LDA gives gallium(III) arsenide (P6_3mc) (fixed GaP cell) a calculated VBM–CBM gap of 1.10 eV. Measurements on unstrained GaAs (F-43m) find a band gap of 1.4 eV (300 K).